First-principles data

A chromium-for-hafnium substitution (CrHf) in monoclinic hafnium oxide (P2₁/c) (charge +2, spin 1, about C1 symmetry, nucleus: Hf with 7 O at 2.01 to 2.29 Å, 3.93 Å from the atom with the most spin) was studied in r2SCAN on HSE06 geometries (remark: hardly checked against measurements for such a metal; a lower, rearranged state exists; the isotropic part lacks core polarization), where its isotropic ¹⁷⁷Hf hyperfine coupling a equals -8.89 MHz and its axial ¹⁷⁷Hf hyperfine coupling b (A∥ = a + 2b) equals 0.24 MHz.